SrNiGeZn2 (Cmcm) by r²SCAN+rVV10 (remark: doubtful) => mean density of states in a window of roughly ±0.2 eV centred on EF 0.419 states/eV per atom
L12-ordered Au₃Cu, -1% (110) biaxial strain by r²SCAN (remark: doubtful: the k-mesh, or the interpolation on it, may be too coarse) => mean density of states in a window of roughly ±0.2 eV centred on EF 0.307 states/eV per atom, Fermi-surface average of vF 9.013 10⁵ m/s
cubic CaZnAl₄ (F4̄3m, No. 216) by WC => mean density of states in a window of roughly ±0.2 eV centred on EF 0.472 states/eV per atom
hexagonal YCu₃Al₂ (P6/mmm, No. 191) by WC => mean density of states in a window of roughly ±0.2 eV centred on EF 0.453 states/eV per atom
tetragonal Y₂Si (I4/mcm, No. 140) by r²SCAN => mean density of states in a window of roughly ±0.2 eV centred on EF 1.414 states/eV per atom, orientationally averaged unscreened plasma frequency 3.372 eV, ħω_p,ab 3.204 eV, Drude ħω_p (c-axis component) 3.684 eV, directionally averaged resistivity–mean free path product 15.25 10⁻¹⁶ Ω m², ρλ figure of merit for basal-plane transport 15.65 10⁻¹⁶ Ω m²
MgSnTe2 (R-3m) by BLYP => mean density of states in a window of roughly ±0.2 eV centred on EF 0.020 states/eV per atom
GaAlNAs (P-4m2) by GGA-PBEsol => mean density of states in a window of roughly ±0.2 eV centred on EF 0.161 states/eV per atom, Voigt–Reuss–Hill shear modulus 50.14 GPa, E_Hill 130.5 GPa, elastic tensor component C11 165.6 GPa, elastic tensor component C12 79.51 GPa, elastic tensor component C13 86.57 GPa
Hf3TiPb2 (Fmm2) by GGA-PBEsol => mean density of states in a window of roughly ±0.2 eV centred on EF 0.460 states/eV per atom
hexagonal SnFe₃Ge₂ (P6/mmm, No. 191) by r²SCAN+rVV10 => mean density of states in a window of roughly ±0.2 eV centred on EF 0.539 states/eV per atom, electron spin polarization in an energy window around EF -4.02 %, largest single-site spin moment (m_max) 2.368 Bohr magnetons
cubic SrCaAu₂ (Fm3̄m, No. 225) by HSE => mean density of states in a window of roughly ±0.2 eV centred on EF 0.649 states/eV per atom, Fermi-surface average of vF 6.960 10⁵ m/s, Voigt–Reuss–Hill shear modulus 16.03 GPa, E_Hill 42.63 GPa, elastic tensor component C11 66.70 GPa, elastic tensor component C12 29.14 GPa
hexagonal Hf₂Sn (P6₃/mmc, No. 194) by r²SCAN (remark: doubtful) => mean density of states in a window of roughly ±0.2 eV centred on EF 0.367 states/eV per atom
hexagonal ZrNi₂In₃ (P6/mmm, No. 191) by HSE => mean density of states in a window of roughly ±0.2 eV centred on EF 0.342 states/eV per atom
tetragonal Cd₄ZnGa (P4/mmm, No. 123) by LDA => mean density of states in a window of roughly ±0.2 eV centred on EF 0.322 states/eV per atom
NbNi6Si (P-6m2), on the lattice of NbNi6Ga by r²SCAN => mean density of states in a window of roughly ±0.2 eV centred on EF 0.405 states/eV per atom
SrCu2SiAs (I4mm) by r²SCAN+rVV10 => mean density of states in a window of roughly ±0.2 eV centred on EF 0.224 states/eV per atom
LuO3 (Cmcm), -1% biaxial strain in the (001) plane by TM => mean density of states in a window of roughly ±0.2 eV centred on EF 1.065 states/eV per atom
hexagonal LaNi₂Ga (P6₃/mmc, No. 194) by r²SCAN-L => mean density of states in a window of roughly ±0.2 eV centred on EF 0.709 states/eV per atom
Y4Au3Li (P4/mmm), -2.4% biaxial strain in the (001) plane by LDA => mean density of states in a window of roughly ±0.2 eV centred on EF 0.733 states/eV per atom, strain energy 9.361 meV per atom, mean biaxial stress (tension positive) -2.711 GPa
tetragonal Nb₄WMo₃ (P4/mmm, No. 123) by GGA-PBEsol => mean density of states in a window of roughly ±0.2 eV centred on EF 0.628 states/eV per atom, Voigt–Reuss–Hill shear modulus 86.22 GPa, E_Hill 230.7 GPa, elastic tensor component C11 408.8 GPa, elastic tensor component C12 151.5 GPa, elastic tensor component C13 151.4 GPa
orthorhombic NiGe (Pnma, No. 62), (001) in-plane biaxial strain of -3%, no out-of-plane cell relaxation by GGA-PBEsol => mean density of states in a window of roughly ±0.2 eV centred on EF 0.299 states/eV per atom, strain energy 29.75 meV per atom, mean biaxial stress (tension positive) -13.11 GPa
orthorhombic Mo₂RhCu (Pmmm, No. 47), at the lattice parameters of Mo₂RhPt by GGA-PBEsol => mean density of states in a window of roughly ±0.2 eV centred on EF 0.726 states/eV per atom, Fermi-surface average of vF 4.187 10⁵ m/s
tetragonal NbRu (P4/nmm, No. 129) by GGA-PBEsol => mean density of states in a window of roughly ±0.2 eV centred on EF 1.027 states/eV per atom, Fermi-surface average of vF 2.933 10⁵ m/s, orientationally averaged unscreened plasma frequency 4.885 eV, ħω_p,ab 5.417 eV, Drude ħω_p (c-axis component) 3.591 eV, directionally averaged resistivity–mean free path product 8.979 10⁻¹⁶ Ω m²
monoclinic Nb₂TaMo₃ (P2/m, No. 10) by LDA => mean density of states in a window of roughly ±0.2 eV centred on EF 0.653 states/eV per atom
tetragonal IrPt (I4₁/amd, No. 141) by HSE03 => mean density of states in a window of roughly ±0.2 eV centred on EF 0.885 states/eV per atom, Fermi-surface average of vF 5.329 10⁵ m/s